Calculated properties

According to r2SCAN, CuSbF6 [R-3] has a formation energy per atom of -2.2 eV per atom.
At the r2SCAN level, Hf2MoO4(PO4)2 [Pbcn, No. 60] shows a formation energy per atom of -2.9 eV per atom.
At the r2SCAN+rVV10 level, C5H8LiNO4 [P212121, No. 19] shows a formation energy per atom of -0.7 eV per atom.
According to r2SCAN, ScSe [P-6m2, No. 187] has a formation energy per atom of -1.8 eV per atom.
At the r2SCAN+rVV10 level, BaAu2SiTe4 [I-42m] shows a formation energy per atom of -0.5 eV per atom.
At the r2SCAN level, HfZn2In [P4/mmm, No. 123] shows a formation energy per atom of -0.3 eV per atom.
At the r2SCAN level, Rh2Ga13 [P-1, No. 2] shows a formation energy per atom of -0.2 eV per atom.
According to r2SCAN+U+rVV10, Cs2MnInCl6 [R-3m] has a formation energy per atom of -1.8 eV per atom.